{"formula": "Ta2WMoO11", "sg": "R3m", "case": "Zr substituting for Ta (site 2 of 2), 1 in 4", "xc": "LAK", "remark": "doubtful: it includes the strain energy of another functional's geometry", "ΔE_sub [eV]": 1.4}
{"formula": "strontium orthostannate (Sr₂SnO₄)", "sg": "P4₂/ncm", "case": "palladium on the tin site, substituted fraction x = 1/4", "xc": "r2SCAN+D3(BJ)-ATM", "ΔE_sub [eV]": 4.3}
{"formula": "Sb₂Se₂Te", "sg": "R3m", "case": "iridium on the antimony site (next to 6 Se), substituted fraction x = 1/14", "xc": "MACE-MPA-0 (machine-learned potential)", "remark": "doubtful: it includes the strain energy of another functional's geometry", "ΔE_sub [eV]": 0.4}
{"formula": "yttrium germanide Y₅Ge₃", "sg": "P6₃/mcm", "case": "antimony on the germanium site, substituted fraction x = 1/12", "xc": "DFT-PBEsol", "ΔE_sub [eV]": -0.4}
{"formula": "Mg₂NiGa₈ intermetallic", "sg": "Cmmm", "case": "lead on the gallium site (site 2 of 3), substituted fraction x = 1/24", "xc": "PET-OMAD-S (machine-learned potential)", "ΔE_sub [eV]": 0.7}
{"formula": "Ti₄TaRu intermetallic", "sg": "C2/m", "case": "hafnium on the titanium site (next to 1 Ru), substituted fraction x = 1/24", "xc": "DFT-HSE06", "ΔE_sub [eV]": 0.6}
{"formula": "corundum-type titanium(III) oxide", "case": "hafnium on the titanium site, substituted fraction x = 1/16", "xc": "DFT-PBEsol", "ΔE_sub [eV]": 0.1}
{"formula": "HfPdCuGa", "sg": "F-43m", "case": "Zr substituting for Hf, 1 in 8", "xc": "PET-OMat-S (machine-learned potential)", "ΔE_sub [eV]": -0.1}